Formula  Space group  Case  Method  Remark  Result  experiment
SrNb2Cu2  I4/mmm  -  vdW-DF3-opt2  -  density of states within about 0.2 eV of the Fermi energy 1.029 states/eV per atom  -
orthorhombic Sc3GeTe2  Immm  -  PBEsol  -  density of states within about 0.2 eV of the Fermi energy 0.396 states/eV per atom; G_VRH 43.43 GPa; E_Hill 108.6 GPa; Voigt-Reuss-Hill Poisson ratio ν_VRH 0.251; longitudinal wave velocity of the polycrystalline aggregate 4.852 km/s; polycrystalline transverse sound velocity 2.800 km/s  -
Ir2AuZn3  Cmmm  -  SOGGA  -  density of states within about 0.2 eV of the Fermi energy 0.191 states/eV per atom  -
tetragonal WGe2  I4/mmm  +1.5% axial strain in the [100] direction  HSE06  -  density of states within about 0.2 eV of the Fermi energy 0.107 states/eV per atom; energy relative to the unstrained structure 3.416 meV atom⁻¹; uniaxial normal stress (compression negative) 4.949 GPa  -
tetragonal SrCaLa4In2N2  I4/mmm  +3.6% axial strain in the [110] direction  HSE06  -  density of states within about 0.2 eV of the Fermi energy 0.241 states/eV per atom; energy relative to the unstrained structure 10.19 meV atom⁻¹; uniaxial normal stress (compression negative) 3.313 GPa  -
L10 MnAl  -  +0.5% axial strain in the [100] direction  HISS  -  density of states within about 0.2 eV of the Fermi energy 0.312 states/eV per atom; spin polarization around the Fermi energy -7.29 %; maximum local spin moment 4.346 μ_B  unstrained MnAl (τ, P4/mmm): ordered moment = 1.94 μB (for Mn)
orthorhombic MoW2  Cmme  -  BLYP  -  density of states within about 0.2 eV of the Fermi energy 0.555 states/eV per atom  -
rhombohedral In3Al2P4Sb  R3m  -  r2SCAN+SOC  -  density of states within about 0.2 eV of the Fermi energy 0.038 states/eV per atom  -
tetragonal Ti2Ag  I4/mmm  -  BEEF-vdW  -  density of states within about 0.2 eV of the Fermi energy 0.814 states/eV per atom; average v_F 3.029 10⁵ m/s  -
trigonal GeSi5C2  P3m1  -  HSE06  -  density of states within about 0.2 eV of the Fermi energy 0.131 states/eV per atom  -
orthorhombic TiRuNiZn  Pmmm  using the ScRuNiZn cell parameters  optPBE-vdW  doubtful  density of states within about 0.2 eV of the Fermi energy 0.302 states/eV per atom  -
cubic Nb3W  Pm-3n  -  PBEsol  -  density of states within about 0.2 eV of the Fermi energy 1.211 states/eV per atom  -